Relaxed structures from a DFT study of interstitial H in amorphous In-W-Zn oxide (In:W:Zn = 3:1:2)

They can include metastable forms and reference structures, such as a clean host or a free molecule. Learned potentials proposed many of the starting structures, and made any amorphous part.

A periodic cell (HIn30O95W10Zn20, charge +1), relaxed in r2SCAN:
156
Lattice="12.6643 0 0 0 12.6643 0 0 0 12.6643" pbc="T T T"
O 4.133 3.318 0.01
O 6.75 4.238 0.088
O 5.311 9.355 0.087
O 9.037 0.728 0.162
O 3.237 0.99 0.301
W 2.35 2.711 0.306
O 1.939 4.551 0.284
O 10.327 8.808 0.257
In 1.928 11.972 0.335
Zn 5.218 1.035 0.374
In 7.994 2.49 0.413
O 5.505 11.793 0.391
W 4.804 7.702 0.819
O 8.139 10.093 0.798
In 7.932 5.784 0.937
Zn 0.255 5.062 1.235
O 0.451 10.313 1.174
Zn 10.476 0.06 1.282
O 9.305 4.192 1.276
O 4.201 5.988 1.442
In 1.074 8.278 1.616
O 3.182 8.511 1.584
O 11.928 3.312 1.657
O 6.268 2.066 1.774
In 5.358 4.081 1.76
W 9.427 8.992 1.841
O 1.735 2.406 1.939
O 8.402 7.52 1.939
In 6.37 10.514 1.858
O 1.109 6.342 2.403
O 5.712 8.128 2.356
O 2.161 11.953 2.447
O 11.871 0.253 2.543
O 9.57 1.989 2.545
W 10.498 3.483 2.644
O 6.905 5.251 2.697
O 10.039 10.686 2.75
O 10.769 8.137 2.828
Zn 3.09 10.151 2.811
In 0.181 11.115 3.067
O 7.5 12.126 3.078
O 3.852 3.865 3.245
O 10.676 5.447 3.201
In 3.005 5.835 3.203
O 7.958 9.543 3.243
O 4.855 10.595 3.284
In 2.548 1.138 3.405
O 1.399 9.337 3.51
In 6.487 1.193 3.689
In 6.765 6.962 3.787
O 4.44 0.987 4.081
W 8.768 11.124 4.156
O 11.139 3.134 4.37
W 10.655 6.837 4.388
O 4.795 6.17 4.489
In 11.718 0.923 4.561
O 6.715 2.992 4.691
O 8.964 7.181 4.708
O 9.683 12.557 4.662
O 1.12 1.584 4.763
In 4.98 4.093 5.048
Zn 1.174 8.184 5.034
In 5.426 9.709 5.012
O 12.228 11.485 4.974
O 2.142 6.531 5.128
O 11.873 8.07 5.08
O 7.161 10.982 5.35
O 6.517 8.061 5.521
O 9.447 9.953 5.52
O 2.321 11.573 5.494
Zn 4.416 0.423 5.893
O 10.955 5.747 5.86
O 3.622 8.911 5.974
O 6.472 0.665 6.059
Zn 1.603 5.031 6.113
Zn 3.969 6.957 6.069
In 11.5 10.055 6.189
O 3.321 4.131 6.338
O 9.418 2.198 6.447
Zn 8.191 8.652 6.364
In 10.963 3.614 6.496
O 4.747 11.148 6.461
O 11.89 1.469 6.654
In 7.406 2.575 6.656
W 2.756 10.448 6.725
In 1.323 1.858 6.83
O 1.151 9.419 6.811
O 0.421 3.859 7.039
O 6.121 4.302 7.01
O 3.329 1.364 7.113
W 6.795 11.687 7.14
O 8.464 7.204 7.618
O 8.422 12.223 7.632
In 10.243 0.729 7.723
O 11.147 8.593 7.666
O 7.03 9.941 7.72
O 4.571 6.43 7.814
O 0.399 6.249 7.937
O 11.175 11.429 7.913
In 6.747 6.122 7.994
In 10.418 6.569 7.989
O 9.944 4.564 8.136
In 4.255 4.162 8.231
O 2.667 11.285 8.305
O 5.756 12.403 8.461
O 7.867 2.198 8.658
In 0.386 8.289 8.707
O 1.287 0.973 8.926
O 2.222 3.772 8.912
In 3.45 0.659 9.039
W 0.766 4.776 9.025
Zn 10.454 9.89 9.018
O 4.795 2.423 9.418
In 0.079 11.947 9.405
H 8.609 12.252 9.368
Zn 8.746 3.757 9.462
O 2.286 8.284 9.464
O 6.386 7.574 9.609
Zn 7.179 9.324 9.587
O 11.207 0.913 9.693
O 12.127 3.795 9.717
O 7.056 4.824 9.743
In 4.244 7.451 9.672
In 6.597 1.08 9.81
O 11.24 7.204 9.921
O 12.296 9.926 9.888
O 4.579 9.611 10.124
O 8.488 -0.001 10.242
Zn 0.106 1.997 10.177
O 4.248 5.208 10.25
O 9.089 9.49 10.277
O 1.272 5.762 10.46
O 4.409 12.446 10.675
Zn 7.153 6.393 10.925
O 6.718 10.761 10.882
In 5.58 3.746 11.033
Zn 9.931 1.195 11.121
Zn 9.807 7.847 11.165
O 9.343 3.104 11.252
Zn 2.304 8.876 11.328
Zn 12.434 6.733 11.392
W 4.883 10.822 11.418
O 0.624 11.941 11.436
O 6.424 1.834 11.676
O 1.156 2.231 11.744
Zn 2.937 5.582 11.673
O 8.912 6.251 11.745
O 3.629 7.419 11.815
In 8.643 11.146 11.76
Zn 10.228 4.612 11.976
In 12.097 10.177 12.022
O 3.078 10.505 12.076
O 0.612 8.287 12.183
O 10.606 11.54 12.283
O 11.654 5.584 12.62
O 6.21 6.858 12.603

A periodic cell (HIn30O95W10Zn20, charge +1), relaxed in HSE06:
156
Lattice="12.6643 0 0 0 12.6643 0 0 0 12.6643" pbc="T T T"
O 4.128 3.301 0.011
O 6.745 4.245 0.086
O 5.304 9.358 0.096
O 9.066 0.774 0.167
O 3.224 0.982 0.273
W 2.35 2.698 0.314
O 1.944 4.524 0.272
O 10.298 8.814 0.283
In 1.934 11.964 0.321
Zn 5.213 1.044 0.36
In 7.988 2.504 0.394
O 5.49 11.797 0.379
W 4.808 7.708 0.819
O 8.134 10.132 0.802
In 7.925 5.783 0.955
Zn 0.268 5.069 1.233
O 0.444 10.301 1.181
Zn 10.488 0.055 1.274
O 9.298 4.193 1.31
O 4.189 5.997 1.428
In 1.096 8.28 1.601
O 3.184 8.515 1.56
O 11.933 3.319 1.693
In 5.355 4.094 1.748
O 6.269 2.078 1.764
In 6.374 10.555 1.847
O 8.361 7.548 1.919
W 9.392 9.004 1.85
O 1.784 2.401 1.955
O 1.145 6.354 2.386
O 5.686 8.102 2.354
O 2.16 11.944 2.428
O 11.881 0.233 2.554
O 9.604 1.997 2.572
W 10.504 3.488 2.662
O 6.89 5.262 2.699
Zn 3.099 10.143 2.795
O 10.009 10.695 2.752
O 10.698 8.151 2.855
In 0.198 11.103 3.067
O 7.491 12.148 3.102
O 3.889 3.899 3.25
O 10.689 5.459 3.215
In 3.028 5.845 3.2
O 7.931 9.569 3.233
O 4.869 10.576 3.267
In 2.544 1.098 3.414
O 1.406 9.324 3.499
In 6.466 1.21 3.673
In 6.748 6.969 3.785
O 4.435 0.976 4.076
W 8.765 11.136 4.153
O 11.132 3.146 4.387
W 10.63 6.833 4.398
O 4.808 6.176 4.497
In 11.732 0.911 4.551
O 6.716 2.976 4.704
O 8.94 7.15 4.701
O 9.679 12.55 4.667
O 1.127 1.556 4.766
In 5.016 4.118 5.044
Zn 1.161 8.155 5.011
In 5.445 9.747 5.008
O 12.221 11.462 4.962
O 2.157 6.513 5.123
O 11.858 8.059 5.064
O 7.177 11.005 5.362
O 6.509 8.089 5.491
O 9.443 9.953 5.5
O 2.341 11.548 5.484
Zn 4.423 0.43 5.899
O 10.928 5.758 5.864
O 3.652 8.924 5.977
O 6.472 0.672 6.083
Zn 1.655 4.976 6.084
Zn 3.987 6.971 6.073
In 11.484 10.049 6.179
O 3.377 4.119 6.334
Zn 8.172 8.651 6.359
O 9.432 2.211 6.506
In 10.967 3.625 6.506
O 4.768 11.159 6.457
O 11.893 1.452 6.633
In 7.417 2.571 6.657
W 2.766 10.434 6.714
In 1.305 1.83 6.831
O 1.174 9.407 6.806
O 0.43 3.849 7.022
O 6.147 4.311 7.011
O 3.296 1.337 7.117
W 6.807 11.703 7.147
O 8.458 7.199 7.617
O 8.423 12.242 7.641
In 10.271 0.708 7.709
O 11.168 8.59 7.659
O 7.042 9.964 7.718
O 4.587 6.428 7.821
O 11.182 11.418 7.912
In 6.753 6.117 8.015
O 0.369 6.247 7.956
In 10.411 6.58 8.003
O 9.969 4.579 8.146
In 4.28 4.16 8.228
O 2.699 11.265 8.282
O 5.777 12.398 8.469
O 7.824 2.227 8.662
In 0.399 8.299 8.692
O 1.282 0.94 8.936
O 2.234 3.811 8.874
In 3.44 0.645 9.034
W 0.77 4.78 9.013
Zn 10.47 9.864 9.025
O 4.776 2.416 9.414
In 0.05 11.944 9.429
H 8.594 12.282 9.376
Zn 8.741 3.765 9.453
O 2.284 8.258 9.461
O 6.382 7.569 9.615
Zn 7.169 9.324 9.583
O 11.201 0.906 9.687
O 12.156 3.774 9.69
In 4.246 7.439 9.675
In 6.583 1.097 9.8
O 7.046 4.828 9.751
O 11.213 7.223 9.927
O 12.305 9.923 9.894
O 4.577 9.601 10.141
Zn 0.119 1.985 10.186
O 4.255 5.194 10.246
O 8.465 0.006 10.255
O 9.083 9.492 10.276
O 1.261 5.742 10.454
O 4.398 12.419 10.655
Zn 7.137 6.385 10.942
O 6.708 10.75 10.898
In 5.572 3.743 11.032
Zn 9.907 1.223 11.102
Zn 9.792 7.852 11.187
O 9.337 3.129 11.251
Zn 2.31 8.866 11.324
Zn 12.428 6.739 11.38
W 4.882 10.815 11.413
O 0.611 11.93 11.449
O 6.419 1.847 11.661
Zn 2.94 5.579 11.671
In 8.647 11.129 11.742
O 1.137 2.216 11.784
O 8.893 6.257 11.775
O 3.636 7.412 11.805
Zn 10.215 4.634 12
In 12.096 10.177 12.034
O 3.082 10.507 12.074
O 0.607 8.296 12.183
O 10.594 11.523 12.28
O 11.669 5.583 12.616
O 6.199 6.864 12.613

A periodic cell (HIn30O95W10Zn20, charge -1), relaxed in r2SCAN:
156
Lattice="12.6643 0 0 0 12.6643 0 0 0 12.6643" pbc="T T T"
O 4.152 12.212 0.074
O 5.251 9.594 0.161
O 9.018 0.701 0.258
O 1.941 4.524 0.28
O 10.33 8.74 0.296
In 2.077 11.91 0.327
Zn 5.521 0.786 0.441
In 8.044 2.504 0.355
W 4.86 7.869 0.745
O 8.106 9.96 0.721
In 7.982 5.743 0.976
H 6.479 12.191 1.099
Zn 0.286 5.048 1.211
O 0.472 10.28 1.173
O 2.332 1.635 1.32
O 4.212 6.031 1.31
O 9.361 4.133 1.353
Zn 10.455 12.655 1.375
In 5.31 4.087 1.625
In 1.077 8.264 1.587
O 3.184 8.495 1.59
O 6.279 2.102 1.756
W 9.402 8.978 1.846
O 12.125 3.324 1.86
In 6.386 10.577 1.867
O 8.383 7.483 2.008
O 5.69 8.129 2.345
O 1.131 6.338 2.36
O 2.196 11.846 2.466
O 11.919 0.206 2.581
O 9.779 1.907 2.565
W 10.592 3.455 2.7
O 6.857 5.215 2.665
O 9.987 10.71 2.696
Zn 3.105 10.079 2.848
O 10.708 8.159 2.898
In 3.057 5.886 3.1
In 0.225 11.072 3.08
O 3.834 3.877 3.164
O 10.727 5.46 3.238
O 7.917 9.581 3.205
O 7.564 12.229 3.232
O 4.865 10.574 3.314
In 2.529 1.059 3.37
O 1.383 9.269 3.502
In 6.425 1.223 3.692
In 6.764 6.963 3.739
O 4.401 0.99 4.138
W 8.766 11.135 4.166
O 4.807 6.181 4.428
W 10.628 6.824 4.436
O 11.101 3.16 4.456
In 11.685 0.871 4.601
O 1.088 1.623 4.679
O 6.739 2.959 4.736
O 8.909 7.15 4.746
O 9.737 12.515 4.695
In 5.031 4.104 4.941
Zn 1.183 8.131 5.047
O 12.222 11.444 4.972
O 2.157 6.469 5.058
O 11.856 8.018 5.111
In 5.367 9.701 5.075
O 7.113 10.923 5.328
O 2.222 11.531 5.391
O 6.49 8.039 5.492
O 9.46 9.927 5.498
O 10.879 5.743 5.918
O 3.539 8.894 5.919
Zn 4.43 0.472 5.99
Zn 1.656 4.91 5.966
Zn 3.958 6.953 6.02
O 6.425 0.628 6.083
Zn 8.196 8.612 6.229
In 11.503 10.075 6.246
O 3.416 4.144 6.255
O 9.392 2.166 6.499
In 10.921 3.589 6.568
O 4.58 11.129 6.587
O 11.819 1.432 6.685
O 1.111 9.305 6.705
W 2.694 10.501 6.685
In 1.224 1.834 6.804
In 7.384 2.51 6.759
O 0.416 3.873 6.938
O 6.22 4.32 6.957
O 3.2 1.311 7.109
W 6.893 11.652 7.146
O 8.549 12.106 7.397
O 8.463 7.357 7.742
O 11.121 8.632 7.729
O 7.013 9.883 7.69
O 4.643 6.453 7.752
O 0.341 6.294 7.924
In 10.148 0.733 7.957
In 6.857 6.018 8.011
In 10.445 6.588 8.036
O 11.244 11.452 7.955
O 9.819 4.606 8.129
In 4.297 4.306 8.161
O 2.081 11.22 8.196
O 6.006 12.404 8.503
In 0.424 8.364 8.625
O 8.042 2.009 8.733
O 2.271 3.842 8.79
O 1.196 1.166 8.931
W 0.799 4.841 8.978
Zn 10.488 10.023 9.105
In 3.336 1.226 9.173
O 4.945 2.576 9.18
Zn 7.616 8.82 9.166
O 2.326 8.178 9.363
In 0.257 11.971 9.385
Zn 8.814 3.641 9.521
O 12.104 3.863 9.55
O 6.455 7.401 9.63
O 7.138 4.704 9.73
In 4.31 7.417 9.656
O 11.276 0.888 9.766
O 12.358 9.943 9.919
In 7.054 0.678 10.011
O 11.217 7.167 9.955
O 3.992 12.133 10.04
O 4.76 9.518 10.08
O 8.863 12.364 10.141
Zn 0.018 2.088 10.229
O 4.345 5.26 10.256
O 9.082 9.385 10.288
O 1.287 5.72 10.454
In 5.601 3.599 10.923
Zn 7.136 6.204 10.995
Zn 10.045 0.895 11.249
O 2.914 1.799 11.171
Zn 9.85 7.77 11.243
Zn 2.192 8.648 11.233
W 4.604 10.924 11.181
O 9.432 2.997 11.292
O 6.414 11.486 11.259
Zn 12.447 6.65 11.372
O 0.655 12.039 11.499
O 6.451 1.755 11.636
In 8.588 11.046 11.707
O 8.933 6.169 11.785
O 3.706 7.456 11.8
O 2.894 10.302 11.825
O 0.554 2.545 11.982
Zn 10.276 4.529 11.981
Zn 3.35 5.506 11.988
In 12.156 10.247 12.021
O 0.546 8.23 12.182
O 10.57 11.489 12.349
W 2.256 2.717 12.549
O 4.152 3.489 12.56
O 11.638 5.56 12.646
O 6.279 6.994 12.605
O 6.812 4.252 12.658

A periodic cell (HIn30O95W10Zn20, charge -1), relaxed in HSE06:
156
Lattice="12.6643 0 0 0 12.6643 0 0 0 12.6643" pbc="T T T"
O 6.812 4.252 0.006
O 4.142 12.2 0.07
O 9.064 0.746 0.243
O 1.924 4.501 0.23
O 5.257 9.593 0.167
In 8.03 2.506 0.346
O 10.283 8.717 0.337
In 2.084 11.867 0.312
Zn 5.493 0.803 0.429
W 4.854 7.879 0.744
O 8.101 9.999 0.719
In 7.97 5.738 1.007
H 6.482 12.228 1.148
Zn 0.294 5.052 1.207
O 0.489 10.267 1.158
O 2.389 1.671 1.342
O 4.193 6.033 1.31
Zn 10.492 12.651 1.338
O 9.347 4.126 1.39
In 5.308 4.093 1.621
In 1.104 8.254 1.563
O 3.184 8.515 1.555
O 6.276 2.113 1.756
In 6.379 10.6 1.847
O 12.129 3.348 1.914
W 9.356 8.988 1.86
O 8.325 7.51 2.005
O 1.174 6.339 2.338
O 5.651 8.102 2.343
O 2.199 11.841 2.443
O 11.947 0.18 2.568
O 9.829 1.9 2.571
W 10.588 3.456 2.718
O 6.84 5.221 2.68
O 9.959 10.718 2.703
Zn 3.115 10.074 2.837
O 10.626 8.178 2.933
In 3.077 5.875 3.111
In 0.244 11.049 3.06
O 3.878 3.894 3.183
O 10.727 5.478 3.247
O 7.879 9.624 3.197
O 4.878 10.559 3.298
O 7.587 12.279 3.268
In 2.549 1.032 3.36
O 1.389 9.25 3.476
In 6.411 1.244 3.676
In 6.746 6.974 3.739
O 4.409 0.959 4.136
W 8.772 11.16 4.16
O 4.816 6.183 4.441
W 10.596 6.817 4.445
O 11.046 3.178 4.478
In 11.728 0.838 4.563
O 1.115 1.609 4.659
O 8.88 7.121 4.744
O 9.758 12.508 4.712
O 6.739 2.933 4.772
O 12.221 11.402 4.938
In 5.069 4.13 4.954
Zn 1.176 8.1 5.011
O 2.169 6.447 5.055
O 11.845 7.998 5.087
In 5.389 9.744 5.071
O 7.128 10.961 5.339
O 2.216 11.515 5.38
O 6.477 8.071 5.463
O 9.454 9.932 5.48
O 10.847 5.754 5.92
O 3.557 8.909 5.893
Zn 4.437 0.471 5.999
Zn 1.697 4.869 5.959
Zn 3.977 6.976 6.021
O 6.429 0.629 6.135
Zn 8.18 8.617 6.226
In 11.497 10.043 6.211
O 3.455 4.124 6.256
O 11.857 1.399 6.619
O 9.416 2.176 6.648
In 10.922 3.605 6.579
O 4.568 11.128 6.577
O 1.133 9.276 6.673
W 2.703 10.49 6.658
In 1.234 1.825 6.786
In 7.385 2.512 6.784
O 0.413 3.858 6.924
O 6.24 4.348 6.959
O 3.187 1.29 7.115
W 6.94 11.677 7.155
O 8.576 12.146 7.435
O 8.457 7.355 7.742
O 11.156 8.613 7.714
O 7.061 9.9 7.659
O 4.649 6.46 7.761
In 10.279 0.667 7.889
O 0.285 6.286 7.942
O 11.294 11.405 7.939
In 6.853 6.033 8.03
O 9.854 4.617 8.148
In 10.432 6.597 8.058
In 4.308 4.322 8.162
O 2.083 11.176 8.171
O 6.024 12.336 8.524
In 0.471 8.367 8.569
O 7.844 2.098 8.775
O 2.269 3.901 8.759
O 1.2 1.136 8.921
W 0.779 4.839 8.975
Zn 10.534 9.959 9.107
In 3.325 1.224 9.175
O 4.889 2.599 9.195
Zn 7.603 8.846 9.167
O 2.337 8.147 9.354
In 0.293 11.934 9.38
Zn 8.779 3.651 9.494
O 12.135 3.811 9.547
O 6.454 7.421 9.636
O 11.284 0.853 9.742
O 7.12 4.74 9.743
In 4.318 7.413 9.668
O 12.398 9.912 9.91
In 7.016 0.681 10.015
O 11.134 7.17 9.98
O 3.987 12.135 10.046
O 4.765 9.527 10.085
Zn 0.036 2.042 10.246
O 8.825 12.409 10.178
O 4.356 5.269 10.259
O 9.077 9.415 10.286
O 1.236 5.72 10.439
In 5.6 3.603 10.917
Zn 7.116 6.217 11.014
Zn 9.993 1.002 11.183
O 2.911 1.817 11.168
Zn 2.191 8.634 11.221
W 4.605 10.927 11.174
O 9.411 3.028 11.279
Zn 9.794 7.789 11.269
O 6.394 11.49 11.282
Zn 12.402 6.668 11.36
O 0.672 12.01 11.486
O 6.436 1.764 11.64
In 8.611 11.072 11.712
O 8.901 6.178 11.831
O 3.71 7.455 11.801
O 2.905 10.29 11.81
O 0.56 2.463 12.024
Zn 10.242 4.563 11.993
Zn 3.385 5.497 12.014
In 12.172 10.239 12.012
O 0.539 8.232 12.177
O 10.581 11.438 12.371
W 2.256 2.706 12.553
O 4.154 3.495 12.562
O 11.643 5.55 12.644
O 6.253 6.994 12.617

A periodic cell (HIn30O95W10Zn20, charge -1), relaxed in r2SCAN:
156
Lattice="12.6643 0 0 0 12.6643 0 0 0 12.6643" pbc="T T T"
O 4.224 3.348 0.064
O 6.828 4.078 0.132
H 11.801 2.521 0.172
W 2.538 2.674 0.215
O 1.876 4.444 0.197
O 10.343 8.931 0.234
O 3.32 0.903 0.375
In 7.995 2.18 0.381
O 5.4 11.615 0.406
In 1.958 11.933 0.388
Zn 5.267 0.871 0.48
W 4.792 7.658 0.724
O 8.091 10.109 0.773
In 7.925 5.683 0.931
Zn 11.065 0.357 1.14
Zn 0.294 5.154 1.196
O 0.436 10.353 1.215
O 4.199 5.967 1.422
O 9.378 4.267 1.572
In 1.12 8.323 1.593
O 3.229 8.54 1.565
O 1.729 2.291 1.772
O 12.121 3.477 1.795
In 5.411 4.024 1.808
O 8.407 7.515 1.781
W 9.407 8.995 1.843
O 6.071 1.957 1.903
In 6.341 10.395 1.893
O 10.044 1.783 2.23
O 5.75 8.166 2.235
O 1.192 6.39 2.33
O 2.262 11.894 2.494
W 10.589 3.421 2.639
O 12.216 0.288 2.658
O 6.869 5.282 2.714
O 10.705 8.161 2.833
Zn 3.155 10.099 2.848
O 9.979 10.701 2.78
O 7.42 12.072 3.096
In 3.024 5.83 3.187
O 7.947 9.467 3.235
In 0.311 11.079 3.172
O 3.845 3.855 3.257
O 11.026 5.478 3.284
In 2.452 1.166 3.393
O 4.887 10.545 3.389
O 1.443 9.279 3.531
In 6.764 7.048 3.743
In 6.283 1.067 3.789
W 8.739 11.128 4.137
O 4.265 0.924 4.276
O 10.905 3.062 4.447
W 10.656 6.785 4.429
O 4.775 6.215 4.468
In 11.696 0.877 4.613
O 8.904 7.053 4.573
O 6.669 2.897 4.736
O 9.602 12.584 4.655
O 1.089 1.664 4.817
In 5.015 4.134 5.037
O 12.1 11.429 4.967
O 2.083 6.418 5.116
O 11.859 8.042 5.071
Zn 1.193 8.129 5.077
In 5.329 9.697 5.183
O 7.087 10.956 5.37
O 6.488 8.046 5.545
O 9.405 9.938 5.505
O 2.061 11.561 5.583
O 10.845 5.736 5.933
O 3.469 8.874 5.958
Zn 4.319 0.447 6.121
O 6.374 0.603 6.099
Zn 1.606 4.865 6.061
Zn 3.881 6.938 6.057
In 11.472 9.983 6.206
O 3.367 4.123 6.327
Zn 8.175 8.647 6.345
In 10.885 3.563 6.561
O 4.484 11.099 6.617
O 11.825 1.424 6.668
O 9.346 2.149 6.67
In 7.321 2.532 6.724
O 1.053 9.268 6.78
W 2.617 10.463 6.789
In 1.248 1.785 6.909
O 6.131 4.362 6.981
O 0.36 3.829 7.056
W 6.875 11.68 7.18
O 3.234 1.338 7.339
O 8.463 7.205 7.593
O 8.487 12.172 7.617
O 11.068 8.576 7.713
O 6.988 9.898 7.7
O 4.54 6.467 7.805
In 10.261 0.657 7.876
O 11.216 11.355 7.894
O 0.169 6.21 8.025
In 6.725 6.181 7.962
In 10.402 6.546 8.04
In 4.261 4.246 8.234
O 9.955 4.54 8.207
O 2.126 11.133 8.368
O 5.847 12.35 8.493
O 7.604 2.237 8.749
In 0.309 8.288 8.722
O 2.216 3.852 8.849
O 1.167 1.036 8.986
W 0.685 4.724 9.04
Zn 10.405 9.937 9.041
In 3.22 1.167 9.433
Zn 8.675 3.716 9.422
In 0.174 11.871 9.368
O 4.744 2.582 9.46
O 2.215 8.223 9.461
O 6.361 7.616 9.61
Zn 7.121 9.379 9.585
O 11.254 0.774 9.699
O 7.056 4.894 9.714
In 4.212 7.446 9.688
O 12.168 3.662 9.806
In 6.804 0.793 9.96
O 11.162 7.21 9.984
O 4.501 9.615 10.024
O 12.213 9.916 9.985
O 4.276 5.245 10.277
O 9.034 9.493 10.3
O 8.662 0.105 10.523
Zn 0.05 1.841 10.544
O 1.203 5.74 10.459
O 4.236 12.397 10.619
O 6.639 10.895 10.795
Zn 7.176 6.444 10.899
In 5.693 3.728 10.999
Zn 10.039 1.304 11.174
O 9.342 3.179 11.175
Zn 9.789 7.88 11.229
O 1.875 2.205 11.268
Zn 2.217 8.854 11.299
W 4.793 10.811 11.342
Zn 12.415 6.774 11.404
O 0.634 11.97 11.48
Zn 2.877 5.526 11.609
O 6.258 1.729 11.671
In 8.639 11.116 11.725
Zn 10.244 4.661 11.822
O 8.901 6.256 11.77
O 3.53 7.376 11.816
In 12.009 10.302 12.093
O 3.032 10.442 12.067
O 0.558 8.326 12.21
O 11.725 1.694 12.336
O 5.3 9.215 12.52
O 10.513 11.738 12.48
O 11.627 5.582 12.603
O 6.178 6.726 12.566

A periodic cell (HIn30O95W10Zn20, charge -1), relaxed in HSE06:
156
Lattice="12.6643 0 0 0 12.6643 0 0 0 12.6643" pbc="T T T"
O 4.208 3.342 0.058
O 6.81 4.079 0.128
H 11.775 2.502 0.177
W 2.523 2.694 0.234
O 1.887 4.457 0.225
O 10.326 8.928 0.257
O 3.274 0.905 0.351
In 7.96 2.143 0.399
O 5.384 11.616 0.402
In 1.962 11.92 0.372
Zn 5.224 0.879 0.458
W 4.799 7.666 0.728
O 8.086 10.138 0.784
In 7.92 5.666 0.945
Zn 11.055 0.345 1.139
Zn 0.285 5.166 1.213
O 0.44 10.336 1.214
O 4.193 5.99 1.425
In 1.149 8.321 1.578
O 3.237 8.547 1.553
O 9.369 4.294 1.672
O 8.384 7.532 1.743
O 1.775 2.317 1.814
O 12.109 3.482 1.802
In 5.4 4.032 1.793
W 9.378 8.996 1.846
O 6.019 1.959 1.9
In 6.339 10.414 1.888
O 5.746 8.165 2.231
O 10.062 1.792 2.258
O 1.217 6.404 2.329
O 2.248 11.886 2.476
O 12.21 0.264 2.664
W 10.594 3.418 2.663
O 6.841 5.294 2.707
Zn 3.155 10.101 2.84
O 9.958 10.708 2.784
O 10.645 8.17 2.854
O 7.414 12.089 3.126
In 3.04 5.841 3.191
O 7.931 9.483 3.228
In 0.308 11.059 3.16
O 3.881 3.896 3.268
O 11.071 5.495 3.31
In 2.444 1.127 3.397
O 4.893 10.531 3.379
O 1.442 9.27 3.519
In 6.746 7.051 3.741
In 6.267 1.084 3.775
W 8.738 11.134 4.133
O 4.263 0.899 4.255
W 10.638 6.782 4.432
O 10.911 3.069 4.461
O 4.787 6.226 4.479
O 8.885 7.001 4.54
In 11.722 0.853 4.611
O 9.605 12.568 4.665
O 1.103 1.625 4.829
O 6.663 2.884 4.751
In 5.049 4.163 5.035
O 12.107 11.403 4.956
O 2.097 6.411 5.115
O 11.834 8.044 5.062
Zn 1.168 8.104 5.053
In 5.34 9.731 5.181
O 7.095 10.972 5.388
O 6.481 8.078 5.514
O 9.397 9.938 5.493
O 2.078 11.52 5.559
O 10.826 5.755 5.938
Zn 1.646 4.834 6.048
O 3.5 8.885 5.966
Zn 4.318 0.439 6.104
O 6.373 0.608 6.116
Zn 3.896 6.952 6.063
In 11.453 9.979 6.198
O 3.412 4.123 6.322
Zn 8.148 8.661 6.35
In 10.887 3.578 6.566
O 4.486 11.104 6.623
O 11.833 1.411 6.651
O 9.359 2.167 6.723
In 7.332 2.528 6.725
O 1.076 9.242 6.765
W 2.623 10.446 6.772
In 1.235 1.779 6.919
O 0.361 3.827 7.037
O 6.158 4.372 6.98
W 6.89 11.703 7.186
O 3.209 1.313 7.316
O 8.455 7.205 7.587
O 8.492 12.202 7.614
O 11.094 8.573 7.711
O 7.009 9.93 7.711
O 4.564 6.468 7.813
In 10.296 0.637 7.855
O 11.231 11.341 7.894
O 0.162 6.213 8.037
In 6.738 6.173 7.984
In 10.393 6.561 8.045
In 4.276 4.261 8.23
O 9.958 4.563 8.195
O 2.114 11.113 8.335
O 5.878 12.357 8.507
O 7.557 2.258 8.75
In 0.338 8.297 8.694
O 2.218 3.905 8.805
O 1.194 1.019 9.004
W 0.686 4.737 9.032
Zn 10.433 9.91 9.056
In 3.251 1.132 9.391
Zn 8.672 3.721 9.399
In 0.18 11.865 9.38
O 4.696 2.601 9.452
O 2.225 8.197 9.457
O 6.368 7.612 9.617
Zn 7.122 9.381 9.594
O 11.264 0.764 9.68
O 7.042 4.889 9.72
In 4.225 7.437 9.694
O 12.182 3.655 9.762
In 6.847 0.79 9.967
O 11.13 7.209 9.989
O 4.512 9.605 10.044
O 12.24 9.905 9.983
O 4.284 5.245 10.277
O 9.039 9.501 10.31
O 8.675 0.098 10.545
Zn 0.044 1.841 10.54
O 1.19 5.721 10.463
O 4.225 12.368 10.601
O 6.638 10.896 10.818
Zn 7.153 6.423 10.917
In 5.681 3.713 10.989
Zn 10.036 1.341 11.148
O 9.372 3.204 11.132
Zn 9.771 7.877 11.25
O 1.822 2.252 11.315
Zn 2.229 8.847 11.292
W 4.798 10.807 11.341
Zn 12.406 6.782 11.395
O 0.631 11.943 11.482
O 6.223 1.726 11.642
Zn 2.88 5.531 11.611
In 8.656 11.111 11.734
Zn 10.244 4.689 11.798
O 8.879 6.253 11.793
O 3.545 7.377 11.813
In 12.019 10.285 12.098
O 3.041 10.442 12.063
O 0.566 8.327 12.209
O 11.699 1.682 12.338
O 5.297 9.217 12.528
O 10.525 11.695 12.493
O 11.63 5.589 12.602
O 6.165 6.73 12.58
